Computed values

[HSEsol] HfSn3O8 (space group Pmmm), neutral oxygen vacancy defect (site 2 of 4), 24-atom supercell: calculated largest E_g near the Fermi energy = 1.613 eV, calculated energy of the lowest unoccupied state relative to the highest occupied state = 1.613 eV
[MS2] γ-tin(II) fluoride (space group P41212), (101) surface, film 8.6 angstroms in thickness (remark: doubtful: it includes the strain energy of another functional's geometry): surface energy σ = 0.1 J/m^2